DFT results

- Mn5Ge (P-3m1): WC D(E) averaged from about 0.2 eV below to about 0.2 eV above E$_{F}$ 1.291 states/eV per atom, electron spin polarization in an energy window around E$_{F}$ -25.00 %, highest spin magnetic moment among all atomic sites 3.132 μB